Relaxed structures from a DFT study of the aqueous cleavage of the Ti-N bond of Ti(OH)3-NHTi(OH)3 (a cluster model of the oxidised surface of a nitride of Ti) by H2PO4⁻; 3 further explicit waters

They can include metastable forms and fragments. Learned potentials proposed many of the starting structures.

An intermediate (15 H, 1 N, 13 O, 1 P and 2 Ti atoms, charge -1, singlet), relaxed in B3LYP-D4 in a continuum of water:
32
pbc="F F F"
O 0.112 -2.508 3.804
Ti -0.562 -1.461 2.476
O -1.088 0.168 2.981
O -1.842 -2.347 1.54
N 0.791 -1.024 1.083
Ti 0.24 -0.821 -1.128
O -0.248 -0.699 -2.969
O 0.035 -2.663 -1.043
O 2.004 -0.471 -1.403
O -2.562 1.732 -1.433
P -1.712 0.979 -0.331
O -2.158 1.506 1.001
O -0.194 1.16 -0.658
O -1.811 -0.559 -0.509
O 1.389 2.409 1.163
O 3.552 0.947 0.345
O -1.533 1.476 -3.817
H 0.421 -2.182 4.665
H -0.857 -1.384 -3.284
H -2.107 -1.802 0.756
H 1.294 -0.17 1.342
H -2.194 1.662 -2.376
H -0.502 -3.065 -0.34
H 2.613 0.037 -0.807
H -1.556 0.746 2.295
H -0.911 2.196 -4.003
H 1.497 -1.766 1.042
H 0.764 1.992 0.52
H 4.195 1.544 -0.068
H 2.839 1.537 0.698
H -0.966 0.689 -3.579
H 1.06 2.142 2.035

An intermediate (15 H, 1 N, 13 O, 1 P and 2 Ti atoms, charge -1, singlet), relaxed in B3LYP-D4 in a continuum of water:
32
pbc="F F F"
O -0.213 0.099 2.778
Ti 1.541 -0.364 2.011
O 2.17 -1.516 3.022
O 2.924 -0.056 0.664
N 0.538 -1.616 0.597
Ti -0.128 -0.993 -1.282
O -0.855 -0.261 -3.2
O -0.22 -2.666 -2.054
O 1.568 -0.441 -1.58
O -3.441 0.963 -0.732
P -2.243 0.297 -0.122
O -2.288 0.523 1.433
O -0.861 0.815 -0.666
O -2.066 -1.205 -0.471
O 2.401 1.3 3.285
O 0.957 1.91 0.933
O -2.883 1.448 -3.322
H -0.467 -0.422 3.554
H -1.037 -0.945 -3.862
H 3.69 -0.648 0.714
H 1.222 -2.352 0.396
H -3.167 1.353 -2.373
H -1.064 -3.107 -2.239
H 2.183 -0.24 -0.81
H -1.41 0.323 1.976
H -2.601 2.371 -3.413
H -0.235 -2.085 1.073
H 3.359 1.242 3.433
H 1.717 2.084 0.358
H 0.244 1.606 0.316
H -1.589 0.419 -3.278
H 2.252 2.163 2.864

An intermediate (15 H, 1 N, 13 O, 1 P and 2 Ti atoms, charge -1, singlet), relaxed in B3LYP-D4 in a continuum of water:
32
pbc="F F F"
O -2.397 0.116 -1.927
Ti -1.202 1.606 -1.677
O -1.349 2.541 -3.036
O 0.436 2.776 -0.764
N 0.408 0.232 -1.984
Ti 0.56 -1.317 -0.583
O -0.955 -1.999 -1.284
O 2.333 -0.191 0.131
O 1.815 -2.337 -1.485
O 0.183 0.043 3.3
P -0.039 0.746 1.986
O -1.395 1.569 2.111
O 1.094 1.68 1.553
O -0.287 -0.259 0.807
O -0.446 -2.527 3.287
O 0.863 -2.699 1.018
O -2.202 2.378 -0.192
H -0.276 -1.544 3.362
H -1.736 1.925 1.212
H 0.737 2.416 0.127
H 1.304 0.717 -2.06
H 1.238 2.885 -1.297
H -2.903 0.065 -2.751
H 2.066 0.631 0.631
H 2.744 -2.411 -1.221
H 0.323 -2.7 1.867
H -1.405 -2.613 3.173
H -1.644 -1.316 -1.548
H 3.014 0.061 -0.509
H 1.138 -3.607 0.826
H -2.273 3.344 -0.178
H 0.253 -0.208 -2.895

The products' complex (15 H, 1 N, 13 O, 1 P and 2 Ti atoms, charge -1, singlet), relaxed in B3LYP-D4 in a continuum of water:
32
pbc="F F F"
O 1.624 1.251 0.668
Ti 1.694 1.344 -1.279
O 0.673 0.221 -2.408
O 2.76 2.395 -1.986
N 3.15 -0.302 -1.111
Ti -1.544 -1.753 0.802
O -3.396 -1.926 0.665
O -1.103 -3.102 -0.414
O -1.185 -2.771 2.318
O -2.869 2.047 2.534
P -1.819 1.495 1.62
O -0.406 2.057 2.126
O -1.97 1.852 0.135
O -1.72 -0.064 1.728
O 0.672 -1.279 0.848
O 0.066 2.705 -1.187
O -1.481 -0.493 -0.967
H 2.436 1.359 1.185
H 0.604 0.327 -3.368
H 3.96 -0.06 -0.533
H 2.713 -1.124 -0.683
H -3.728 -2.665 0.132
H -1.026 -2.932 -1.364
H -1.22 -3.739 2.27
H 0.376 1.773 1.557
H 3.51 -0.593 -2.023
H 0.993 -0.341 0.899
H 1.097 -1.745 1.583
H 0.294 3.594 -0.874
H -0.747 2.408 -0.65
H -1.732 0.431 -0.686
H -0.674 -0.37 -1.534

The products' complex (15 H, 1 N, 13 O, 1 P and 2 Ti atoms, charge -1, singlet), relaxed in B3LYP-D4 in a continuum of water:
32
pbc="F F F"
O 1.607 1.19 0.715
Ti 1.688 1.311 -1.229
O 0.662 0.208 -2.376
O 2.762 2.367 -1.917
N 3.152 -0.334 -1.091
Ti -1.597 -1.775 0.745
O -3.443 -1.964 0.665
O -1.16 -3.09 -0.52
O -1.284 -2.843 2.232
O -2.917 2.03 2.513
P -1.863 1.476 1.605
O -0.451 2.033 2.127
O -2 1.855 0.122
O -1.769 -0.079 1.698
O 0.592 -1.31 0.795
O 0.073 2.687 -1.144
O -1.531 -0.483 -0.984
H 2.41 1.313 1.242
H 0.601 0.33 -3.335
H 3.954 -0.1 -0.5
H 2.724 -1.175 -0.695
H -3.79 -2.69 0.123
H -1.089 -2.852 -1.457
H -0.402 -2.983 2.608
H 0.336 1.734 1.576
H 3.524 -0.591 -2.009
H 0.958 -0.395 0.919
H 1.193 -1.919 1.248
H 0.305 3.571 -0.82
H -0.756 2.396 -0.628
H -1.775 0.442 -0.693
H -0.713 -0.362 -1.537

The reactants' complex (15 H, 1 N, 13 O, 1 P and 2 Ti atoms, charge -1, singlet), relaxed in B3LYP-D4 in a continuum of water:
32
pbc="F F F"
O 1.879 -0.161 3.104
Ti 0.572 -0.071 1.767
O 0.097 1.524 1.785
O -1.017 -0.791 0.543
N 1.886 -0.051 0.11
Ti 1.123 -0.264 -1.853
O -0.76 -0.185 -2.887
O 0.482 -2.029 -1.202
O 2.367 -0.593 -2.892
O -3.667 3.033 -1.088
P -2.372 2.361 -0.77
O -2.073 2.613 0.782
O -1.201 3.081 -1.568
O -2.279 0.861 -1.037
O 1.052 -2.587 1.392
O -0.832 -0.942 3.233
O 0.891 1.665 -1.879
H 2.28 -1.02 3.311
H -1.417 0.251 -2.252
H -0.682 -1.436 -0.141
H 2.391 0.839 0.141
H -1.527 -0.103 0.012
H 0.292 -2.717 -1.857
H -1.141 -1.051 -3.104
H -1.231 2.19 1.135
H -0.349 2.514 -1.682
H 2.59 -0.775 0.279
H 1.981 -2.787 1.582
H -1.515 -1.506 2.833
H -0.442 -1.456 3.958
H 1.646 2.203 -2.158
H 0.975 -2.61 0.404
